Compound	Symmetry	System	Theory	Remark	Result
beta-silicon nitride	P63/m	silicon-site germanium, spin magnetic moments of 0 and 1 μB in charge states 0 and -1, respectively	r2SCAN	one charge is never the lowest (negative U); such values missed their lab check	ΔE_rel at q = 0, initial geometry q = -1 1.61 eV; Huang–Rhys factor in charge state 0, starting from the geometry of charge state -1 33; effective phonon energy at charge 0, 0/-1 configuration coordinate 44 meV; effective phonon energy at charge -1, 0/-1 configuration coordinate 40 meV; emission linewidth at 0 K for hole capture by the -1 charge state 0.69 eV
germanium-I	-	rhenium substitutional, spin magnetic moments of 1 and 0 μB in charge states 0 and -1, respectively	r2SCAN	one charge would lose its carrier to a band; such values missed their lab check	ΔE_rel at q = 0, initial geometry q = -1 0.04 eV; Huang–Rhys factor in charge state 0, starting from the geometry of charge state -1 1.9; effective phonon energy at charge 0, 0/-1 configuration coordinate 19 meV; ΔE_rel at q = -1, initial geometry q = 0 0.04 eV; Huang–Rhys factor in charge state -1, starting from the geometry of charge state 0 2.0; effective phonon energy at charge -1, 0/-1 configuration coordinate 20 meV